Crystal	System	Functional	Remark	Result
Ruddlesden-Popper Ca4Ti3O10	(001) film at +2% biaxial strain, space group Pc	DFT (PBEsol)	not checked against measurements; the Ruddlesden-Popper cell can't hold tilts that may lower it	lowest zone-center optical phonon (34-atom cell, no LO-TO splitting) 63 cm-1; highest zone-center optical phonon (34-atom cell, no LO-TO splitting) 782 cm-1
amorphous gallium-zinc oxide (1:5 Ga:Zn)	Zn atom (bonded to 4 O at 1.90 to 2.06 Å), defect-free quenched configuration #3	r2SCAN with semicore states	such values missed their lab check; a learned potential made the glass	quadrupole coupling C_Q of ⁶⁷Zn -18.1 MHz